First-principles data

the gas-phase dissociative ionization e⁻ + Ti(tBu)(OMe)3 → Ti(tBu)(OMe)2 + OCH3⁺ (rearranged) + 2 e⁻ was studied in B2GP-PLYP-D3(BJ)//ωB97X-D3(BJ) (remark: not checked against measurements), where its 0 K thermochemical threshold energy equals 11.87 eV.
An O atom (bonded to 2 In and 1 Ga; 3.87 Å from the defect) at an O vacancy (charge 0; the missing O was bonded to 4 In; nearest metals In at 1.7 Å, In at 1.9 Å, In at 2.3 Å, In at 2.4 Å and Ga at 3.5 Å) in amorphous InGaO_x (In/Ga = 2/1) was studied in r2SCAN meta-GGA (remark: not checked against measurements; a learned potential made the glass; it may ionize in a larger cell; with the core hole its sign may differ), where its initial-state chemical shift of the O 1s binding energy from its mean in the defect-free film equals -0.08 eV and its initial-state chemical shift of the O 1s XPS binding energy from the same atom's defect-free value equals 0.23 eV.
Within LAK on r²SCAN geometries, an O atom (bonded to 3 Ga at 1.81 to 1.88 Å) (the lower in coupling of 2 such) in amorphous GaZnO_x (Ga/Zn = 5/1) (pristine, quenched model 5) (remark: such values missed their lab check; a learned potential made the glass) is found to have a ¹⁷O quadrupole coupling C_Q (eQV_zz/h) of 4.43 MHz.
Within DD-RSH-CAM, Pt on Al's site in ScAl7N8 (Cm) (an ordered alloy, on the 2a site with 4 N neighbours at a mean 1.91 Å) is found to have a minimum stable charge state of -3 e.
The reaction CoCp(CO)2 → Co(C5H5)(CO)* + CO* (dissociative adsorption) on clean copper (100) surface (surface cell area 1.01 nm²) was studied in RPBE//r²SCAN+rVV10 (remark: not checked against measurements), where its energy of reaction, from isolated reactants to product equals 0.30 eV.
Within HSE06-D3(BJ)//r²SCAN+rVV10, the etch step (*N)Si(OH)3 + H2O(g) + H2O(g) → *NH + H2O(g) + Si(OH)4(g) (H2O breaking the last Si-N back bond, with a second H2O as the proton's relay; once the site has reacted with 2 H2O; the site also has a dative bond to *NH2) on β-Si3N4(10-10) with a mixed termination of 4.5 NH2 nm⁻² and 4.5 NH nm⁻² (1.32 nm² supercell) (remark: r2SCAN+rVV10 missed its lab check on barriers; a barrierless path may exist; a higher saddle may lie on the way; a lower path may exist) is found to have an activation barrier relative to the adsorbed reactants of 1.35 eV, an ETS (relative to separated reactants) of 0.03 eV, a reverse barrier from an intermediate of 1.97 eV and a largest forward energy span between any two states of the reaction profile, including desorption of 1.86 eV.
The etch step (*Ge)(*GeCl)(*Si)SiCl → (*Ge)(*Si)SiCl2 + *Ge (Cl moving from its neighbour; once the site has reacted with 1 Cl2) on unpassivated Si0.5Ge0.5(100), p(2×2) buckled-dimer reconstruction (1.22 nm² supercell) was studied in r²SCAN+rVV10 (remark: one random arrangement of the alloy), where its change Δp in the outward component of the cell's electric dipole moment from the starting surface to the activated complex equals 0.10 e Å, its net charge on the reacting Si atom at the transition state from Hirshfeld population analysis equals 0.12 e, its net charge on the reacting Ge atom at the transition state from Hirshfeld population analysis equals 0.09 e, its net charge on the reacting Cl atom at the transition state from Hirshfeld population analysis equals -0.09 e and its Δμz per cell (surface with adsorbed products − initial surface, z pointing out of the surface) equals 0.10 e Å.
An F atom (bonded to S; one of 5 alike) of intact adsorbed SF6 on bare monoclinic-phase ZrO2 (-111) substrate (surface coverage 0.75 nm⁻²) was studied in r²SCAN ΔSCF on r²SCAN+rVV10 geometries (remark: not checked against measurements; less sure, as electrons probably drifted into a level that the hole pulls down), where its F 1s XPS chemical shift referenced to the F atom bonded to S in the free SF6 molecule equals -0.42 eV and its screening contribution to the F 1s binding energy shift with respect to F bound to S in gaseous SF6 equals -1.14 eV.
As on Ga's site next to interstitial H in zinc-blende GaAs (F-43m) (charge +1, C3v symmetry, atom: the defect's H, with 1 As as neighbours) was studied in r2SCAN meta-GGA, where its on-site force constant along the stiffest axis (all other atoms fixed) equals 16.3 eV/Å², its on-site force constant along the intermediate principal axis (all other atoms fixed) equals 1.97 eV/Å², its lowest eigenvalue of the single-atom Hessian (all other atoms frozen) equals 1.96 eV/Å² and its H − D isotopic difference in harmonic zero-point vibrational energy (ZPVE) equals 64 meV.
A Ga atom (bonded to 4 O; 3.38 Å from the defect) at an O vacancy (charge +2; the missing O was bonded to 1 In and 2 Ga; nearest metals Ga at 2.4 Å, Ga at 2.6 Å, In at 2.6 Å, In at 3.0 Å and Ga at 3.1 Å) in amorphous InGaO_x (In/Ga = 1/5) was studied in HSE06 on r²SCAN geometries (remark: such values missed their lab check; a learned potential made the glass; includes a lasting rearrangement of the glass), where its C_Q (e²qQ/h) of ⁷¹Ga equals -14.5 MHz.
Within HSE06 ΔSCF on r²SCAN+rVV10 geometries, a B atom (in B2H6; bonded to 4 H, and to Cu of the surface) of reacted B2H6 (rearranged) on clean Cu2O(111) surface (surface coverage 0.81 nm⁻²) (remark: its lab check passed, but had no case like this; another termination may be more stable; the surface is metastable, as it has a lower form; includes a rearrangement of the slab; other products may be lower) is found to have a B 1s core-level binding energy (CLBE, from the surface's pre-adsorption vacuum level, aligned to one measured peak) of 193.59 eV.
Within DFT (PBEsol), a 3-atom Bi cluster on bare wurtzite ZnO(10-10) (lowest form found, unreacted with the surface) (remark: the same calculation in r2SCAN+rVV10 missed its lab check) is found to have an energy gain per atom on clustering of isolated adatoms (positive if clustering is favourable) of 0.91 eV, an E_detach (one atom to an isolated adatom) of 1.06 eV and a cohesive energy per atom of the adsorbed cluster, including its bonding to the surface, vs. free atoms (positive = bound) of 2.57 eV.
Rh(100) slab, initially bare, with Br surface coverage of 0.9 atoms per square nanometre (surface unit cell of 1.15 nm²) was studied in r²SCAN+rVV10 (remark: its electronic state is in doubt), where its initial-state mean Bader charge of the surface rhodium atoms that go on to bond 1 added Br equals -0.04 e, its mean net atomic charge (Bader) after modification, surface Rh with 1 added Br neighbours equals 0.03 e, its mean d(Rh–Rh) of intact back bonds, pre-modification, surface Rh receiving 1 added Br equals 2.650 angstrom and its mean Rh–Rh back-bond length after modification, intact back bonds of surface Rh bonded to 1 added Br equals 2.674 angstrom.
Within HISS, a gallium vacancy near the interface of an Al2O3 layer on the Ga-terminated GaAs(001) surface (depth 0.1 Å into GaAs from interface 1 (top cation-terminated GaAs(001)/Al2O3 interface), bonded to 2 As and 3 O) (remark: one site in one model; includes a wider rearrangement of the stack; not converged with the cell's size; the same calculation in HSE06 missed its lab check) is found to have a defect transition level (-1/-3) above EV of GaAs of 0.81 eV.
The reaction Ni(PMe3)* + PMe3(g) → Ni(PMe3)2* at a top Ni atom (originally bonded to 5 F) on (110) facet of NiF2 (surface unit cell of 1.20 nm²) was studied in HSE06-D3(BJ)//r²SCAN+rVV10 (remark: not checked against measurements), where its reaction energy of the ligand uptake step equals 0.41 eV.
A vacancy of Ge in alpha-quartz GeO2 (P3121) (net spin 1 μB at charge -1 and 0 μB at charge -2, in a metastable form at charge -1) was studied in HSE06 hybrid DFT (remark: one charge is never the lowest (negative U)), where its total mass-weighted distortion ΔQ (-1/-2) equals 7.42 amu^½ Å and its peak atomic displacement for the -1/-2 charge-state pair equals 1.04 angstrom.
Within optB88-vdW//rev-vdW-DF2, Mo(PF3)6 adsorbed on (112)-oriented, Si-terminated tetragonal MoSi2 after prior adsorption of 19.4 Mo atoms/nm² (1.65 nm² surface supercell) (remark: the same calculation in rev-vdW-DF2 missed its lab check on clean surfaces; it binds differently on the clean surface) is found to have a change in adsorption energy relative to the clean surface (positive = weaker binding) of -0.27 eV.
Within r2SCAN meta-GGA, P on Si's site next to a vacancy of Si in α-quartz SiO2 (P3221) (net spin 1 μB at charge 0 and 0 μB at charge -1, in a metastable form at charge 0) (remark: other motions may carry the capture; one vibration describes it poorly; such barriers missed their lab check, and real ones can be far lower) is found to have a Marcus hole-capture barrier, q = -1 of 0.02 eV.
The Mg-H pair (Mg_{Al}–H_{i}) in aluminium nitride (AlN) (μ_tot(q = 0) = 0 μB, μ_tot(q = -1) = 1 μB, q = -1 in a metastable atomic configuration) was studied in HISS (remark: one charge is never the lowest (negative U); this method missed its lab check), where its (0/-1) CTL above the VBM equals 5.78 eV and its (0/-1) CTL below the CBM equals 0.84 eV.
Within r2SCAN meta-GGA, F hopping between interstitial positions in hexagonal pentatitanium trisilicide (Ti5Si3) (#193) (remark: not checked against measurements) is found to have a classical migration barrier in the [001] direction (no zero-point correction) of 1.87 eV and a migration energy Em along [001] including zero-point energy of 1.87 eV.
Within r²SCAN + Landauer transport, Σ3 (111)[1-10] symmetric tilt grain boundary of CsCl-structured RuAl with substitutional Zn on Ru sites (solute coverage 1.62 atoms/nm²) (remark: this method missed its lab check on pure metals' clean boundaries; may not be converged) is found to have a solute-induced increase in specific grain boundary resistance of 0.45 fΩ m², a specific resistance of 1.95 fΩ m², a mean electron reflectance of 73.0 % and a ballistic Landauer conductance per unit area of 0.3744 ×10¹⁵ S/m².
gaseous AlMe2(NC4H8) (name: dimethyl(pyrrolidino)aluminium) was studied in ωB97M-V//ωB97X-D3(BJ), where its positive-ion energy change on relaxing from the neutral's geometry equals -0.60 eV.
B on C's site next to Si on C's site in C (Fd-3m) (charge 0, spin 1/2, about C3v symmetry, nucleus: C with 4 C at 1.53 to 1.54 Å, 3.71 Å from the atom with the most spin, mean of 3 alike) was studied in DD-PBE0 on HSE06 geometries, where its isotropic HFCC for ¹³C equals 7.94 MHz, its ¹³C anisotropic hyperfine parameter b (A∥ = a + 2b) equals 1.88 MHz and its integrated spin magnetization in the atom's Voronoi volume equals 0.013 electrons.
Within HSE06 hybrid DFT, Fe on Al's site in zinc-blende AlAs (F-43m) (in its lowest form at each charge) (remark: not checked against measurements) is found to have a (0/-1) CTL above the VBM of 0.81 eV, a dε(0/-1)/dP, referenced to the VBM of 15 meV/GPa and a pressure coefficient of EC − ε(0/-1) of -37 meV/GPa.